DFT results

Compound, Symmetry, Theory, Net magnetic moment [μB/atom]
Re2PtC, #187, r2SCAN, 0.00